Computed values

## B3 beryllium selenide
evGW0@r²SCAN results
theoretical band gap: 4.11 eV
observed: band gap = 4.0 eV

## AlCaNiSi2 in I-4m2, no. 119
HSE06 results
theoretical band gap: 0.00 eV

## AgAuMg2 in I-4m2, no. 119
HSE06 results
density of states within about 0.2 eV of the Fermi level: 0.182 states/eV per atom
mean Fermi velocity: 12.05 10⁵ m/s

## cadmium indium telluride (CdIn2Te4) in I4/m, no. 87
HSE06 results
theoretical smallest direct gap: 1.321 eV
observed: CdIn2Te4 (I-4): smallest direct gap = 1.25 eV (293 K, unpolarized, optical absorption)